Computed values

crystal	space group	method	excess enthalpy over a mechanical mixture of Cmcm ZrSe$_{5}$ and Cmcm HfSe$_{5}$ [meV/atom]
ordered Hf$_{0.5}$Zr$_{0.5}$Se$_{5}$	#38	r2SCAN+D3(BJ)	0.072